First-principles data

am-InGaZnO4, Zn atom (neighbours O at 1.96, 1.99, 2.12 and 2.43 Å; H at 1.62 Å; nearest metal Ga at 2.78 Å; 1.62 Å from the defect) at an O vacancy with one H 2.1 Å away (charge -1; as H on metal; the missing O was bonded to 1 Ga and 2 Zn; the metals nearest to the vacant site are Zn at 1.4 Å, Ga at 1.6 Å, Zn at 2.8 Å, Zn at 3.4 Å and Zn at 3.6 Å)
functional: LAK ΔSCF on r2SCAN geometries
remark: not checked against measurements; a learned potential made the glass; metals trap two of the electrons, and in HSE06 such forms are almost never as stable as charge +1; without the cell's charged background, about 0.2 eV higher per unit of positive charge
Zn 2p core-level binding energy shift relative to the Zn average in the defect-free film: -0.47 eV

a-InGaZnO (In:Ga:Zn = 5:1:6), Zn atom (neighbours O at 1.93, 1.94, 1.96 and 1.98 Å; nearest metal Zn at 2.81 Å), melt-quench model no. 7, without defects
functional: HSE06 ΔSCF on r2SCAN geometries
remark: not checked against measurements; a learned potential made the glass
Zn 2p core-level binding energy shift relative to the Zn average in the defect-free film: -0.10 eV

amorphous Ga-Zn oxide (Ga:Zn = 1:1), Zn atom (with a share of the trapped electrons; neighbours O at 1.90, 2.03 and 2.11 Å; nearest metal Ga at 2.43 Å; 2.58 Å from the defect) at an O vacancy holding one H (charge -1; as H on metal; the missing O was bonded to 1 Ga and 3 Zn; nearest metals Zn at 1.7 Å, Zn at 1.9 Å, Ga at 2.2 Å, Zn at 2.6 Å and Ga at 3.2 Å)
functional: r2SCAN ΔSCF
remark: not checked against measurements; a learned potential made the glass; metals trap two of the electrons; without the cell's charged background, about 0.2 eV higher per unit of positive charge
Zn 2p core-level binding energy shift relative to the Zn average in the defect-free film: 0.07 eV

amorphous In-Zn oxide (In:Zn = 1:3), Zn atom (with a share of the trapped electrons; neighbours O at 1.97, 2.04 and 2.36 Å; nearest metal Zn at 2.51 Å; 1.59 Å from the defect) at an O vacancy with one H 2.2 Å away (charge -1; as H on metal; the missing O was bonded to 1 In and 3 Zn; the metals nearest to the vacant site are Zn at 1.6 Å, In at 1.9 Å, Zn at 2.1 Å, Zn at 2.2 Å and Zn at 3.2 Å)
functional: r2SCAN ΔSCF
remark: not checked against measurements; a learned potential made the glass; the structure isn't a minimum in HSE06; it may ionize in a larger cell; metals trap two of the electrons, and in HSE06 such forms are almost never as stable as charge +1; without the cell's charged background, about 0.2 eV higher per unit of positive charge
Zn 2p core-level binding energy shift relative to the Zn average in the defect-free film: 0.25 eV

amorphous In-Ga-Zn oxide (In:Ga:Zn = 1:1:2), Zn atom (neighbours O at 1.91, 1.97, 1.98 and 2.06 Å; nearest metal Zn at 2.89 Å), defect-free, quenched sample 7
functional: r2SCAN ΔSCF
remark: not checked against measurements; a learned potential made the glass
Zn 2p core-level binding energy shift relative to the Zn average in the defect-free film: -0.38 eV

gallium zinc oxide (amorphous, 1 Ga per 2 Zn), Zn atom (with a share of the trapped electrons; neighbours O at 1.96, 2.03 and 2.06 Å; nearest metal Zn at 2.40 Å; 1.92 Å from the defect) at an O vacancy holding one H (charge -1; as H on metal; the missing O was bonded to 1 Ga and 3 Zn; nearest metals Zn at 1.8 Å, Zn at 1.9 Å, Zn at 1.9 Å, Ga at 2.3 Å and Zn at 3.2 Å)
functional: r2SCAN ΔSCF
remark: not checked against measurements; a learned potential made the glass; metals trap two of the electrons, and in HSE06 such forms are almost never as stable as charge +1; without the cell's charged background, about 0.2 eV higher per unit of positive charge
Zn 2p core-level binding energy shift relative to the Zn average in the defect-free film: -0.20 eV

indium zinc oxide (amorphous, 1 In per 2 Zn), Zn atom (with a share of the trapped electrons; neighbours O at 1.98, 2.01 and 2.04 Å; nearest metal In at 2.56 Å; 1.89 Å from the defect) at an O vacancy holding one H (charge -1; as H on metal; the missing O was bonded to 2 In and 2 Zn; nearest metals Zn at 1.9 Å, In at 1.9 Å, Zn at 2.4 Å, In at 2.6 Å and Zn at 3.0 Å)
functional: LAK ΔSCF on r2SCAN geometries
remark: not checked against measurements; a learned potential made the glass; it may ionize in a larger cell; metals trap two of the electrons, and in HSE06 such forms are almost never as stable as charge +1; without the cell's charged background, about 0.2 eV higher per unit of positive charge
Zn 2p core-level binding energy shift relative to the Zn average in the defect-free film: -0.24 eV

amorphous Ga-Zn oxide (Ga:Zn = 1:5), Zn atom (neighbours O at 1.96, 1.97, 2.00 and 2.07 Å; nearest metal Zn at 2.67 Å; 2.36 Å from the defect) at interstitial H (charge +1; as a hydroxyl; nearest metals Zn at 2.4 Å, Zn at 2.4 Å, Zn at 2.5 Å, Zn at 2.5 Å and Zn at 2.7 Å)
functional: HSE06 ΔSCF on r2SCAN geometries
remark: not checked against measurements; a learned potential made the glass; without the cell's charged background, about 0.2 eV higher per unit of positive charge
Zn 2p core-level binding energy shift relative to the Zn average in the defect-free film: 0.05 eV